We ran RPA@r2SCAN on intermetallic MoCu in Pm-3m and found that its enthalpy of formation is 0.52 eV per atom.
When Tl2SnF2Cl4 in C2/m is calculated with vdW-DF-cx (remark: doubtful: it includes the strain energy of another functional's geometry), the enthalpy of formation is -1.60 eV per atom.
We ran GGA-PBEsol on the strontium calcium zirconium oxide Sr3CaZr4O12 in P-42m and found that its enthalpy of formation is -3.39 eV per atom.
We ran AM05 on CdZn4S2Te3 in Cm (remark: doubtful: it includes the strain energy of another functional's geometry) and found that its enthalpy of formation is -0.42 eV per atom.